Calculated properties

monoclinic C4HfTa5 (C2/m); r2SCAN; volume 13.1 Å³/atom
film of hexagonal Sc5Si3(0001) on hexagonal AlN(10-10); r²SCAN+rVV10 (remark: this method failed a lab check: work of separation); work of separation 2.24 J/m²
cubic Mo2Ni3P (P4332); r2SCAN; volume 11.8 Å³/atom
film of hexagonal Ta2GaC(0001) on rhombohedral GaF3(01-12); r²SCAN+rVV10 (remark: this method failed a lab check: work of separation); work of separation 1.87 J/m²
film of cubic RbF(100) on cubic RbH(100); r²SCAN+rVV10; work of separation 0.165 J/m²; shortest distance across 2.96 Å; interface dipole -0.205 eV
P42/nmc ZrO2(101) on Fm-3m Cs2SnCl6(111); r²SCAN+rVV10; work of separation 0.387 J/m²; shortest distance across 2.97 Å; interface dipole 0.889 eV
Pm-3m NdCd(110) on F-43m ZnS(110); r²SCAN+rVV10; shortest distance across 2.89 Å; interface dipole -0.809 eV
P-3m1 SiTe2(0001) on Fm-3m NaH(100), fit 2; r²SCAN+rVV10 with HSE06 band edges (remark: this method failed a lab check: a barrier's change between two metals on one substrate); electron barrier 4.44 eV; hole barrier 0.453 eV